formula  space group  method  result
AlCu$_3$Ti$_2$  Cmmm  PBEsol+DMFT  highest long-lived on-site d-electron moment in the paramagnetic (PM) phase 0.479 μ_B; maximum equal-time d-shell moment 1.720 μ_B; quasi-particle mass in units of the bare band mass 1.401
PtVSnS$_6$  Cm  rev-vdW-DF2  largest single-site spin moment (m$_{max}$) 1.080 μ_B